Computed values

Q: What does RPBE ΔSCF on r2SCAN+rVV10 geometries give for a Ta atom (bonded to 4 N) of intact adsorbed Ta(NtBu)(NEt2)3 on bare NiSi(010), in the setting Pnma, whose b is the shortest axis (coverage 0.44 per nm²) (remark: not checked against measurements; the thin slab distorts; the surface is metastable, as it has a lower form; less sure for a transition metal in a compound)?
A: The core-level Ta 4f7/2 binding-energy shift (relative to Ta bonded to 4 N in gaseous Ta(NtBu)(NEt2)3, after adding the adsorbate-free surface's work function) is 0.22 eV.

Task: estimate the PBEsol ΔSCF on r2SCAN+rVV10 geometries result for a surface Ta atom (bonded to 5 N, and to N of the adsorbate; 0.7 Å below the adsorbate-free surface's top heavy atom) beside intact adsorbed trisilylamine on bare cubic TaN(100), distorted (coverage 0.65 per nm²) (remark: its lab check passed, but had no case like this; the thin slab distorts; the surface is metastable, as it has a lower form; the slab is probably too thin, so it may be 0.4 eV off; at best metastable, as a reacted form is lower; a bond of the surface opens).
Answer: core-level Ta 4f7/2 binding-energy shift (relative to the substrate's own line) -0.27 eV

Task: estimate the HSE06 ΔSCF on r2SCAN+rVV10 geometries result for a Ta atom (in C12H29N3Ta; bonded to 3 N, and to 3 O of the surface) of the adsorbed product of the step O-H* + Ta(NtBu)(NEt2)3 → O-Ta(NtBu)(NEt2)2* + HNEt2 on monoclinic HfO₂(001) hydroxylated to 7.6 bridged OH groups/nm² (coverage 0.95 × 10¹⁴ cm⁻²) (remark: not checked against measurements; the product may have lower forms; less sure for a transition metal in a compound).
Answer: core-level Ta 4f7/2 binding-energy shift (relative to Ta bonded to 4 N in gaseous Ta(NtBu)(NEt2)3) 0.48 eV